Calculated properties

According to PBEsol, the strontium hafnium oxide SrHfO3 [Cmcm] (+3% equibiaxial strain in (010)) has a lowest optical phonon at the zone centre (negative if imaginary) of -88.43 cm⁻¹, a mean electronic relative permittivity of 4.475 and a long-wavelength refractive index (mean over directions) of 2.115. According to r2SCAN, S2 Se3 Zn5 [Imm2] has a lowest optical phonon at the zone centre (negative if imaginary) of 56.43 cm⁻¹. According to rVV10, CV2 [P-3m1] (-1.2% uniaxial strain along [11-20]) has a density of states within about 0.2 eV of the Fermi level of 0.504 states/eV per atom, an energy relative to the unstrained cell of 1.850 meV/atom and a uniaxial stress, positive in tension of -4.265 GPa. At the SG4 level, LiSr2AuO4 [P4/mmm] shows an elastic constant C13 of 31.51 GPa, an elastic constant C33 of 161.2 GPa, an elastic constant C44 of 38.00 GPa, a Poisson's ratio (Hill average) of 0.276, a longitudinal speed of sound in a polycrystal of 4.911 km/s and a transverse speed of sound in a polycrystal of 2.730 km/s. According to PBEsol, the Zr-Ti-Li-In compound ZrTiLiIn [P4mm] has a lowest optical phonon at the zone centre (negative if imaginary) of 133.1 cm⁻¹. At the PBEsol level, Sn2OFI [Cmme] shows a static permittivity of 66.3. According to r2SCAN, Fe3Ag3O4 [R-3m] (remark: not the ground state) has a net moment of 1.10 μB per atom. According to PBEsol, FeAu [P4/nmm] has a net moment of 1.34 μB per atom. At the PBEsol level, the zirconium titanium silicide ZrTiSi4 [Amm2] shows an energy of formation of -0.71 eV per atom. At the vdW-DF2 level, the hafnium platinum silicide Hf2PtSi2 [Immm] shows an energy of formation of -0.64 eV per atom. According to r2SCAN, TiS [I41md] has a lowest optical phonon at the zone centre (negative if imaginary) of 210.7 cm⁻¹. At the HSE06 level, BaMgGa3 [F222] shows a computed band gap of 0.00 eV.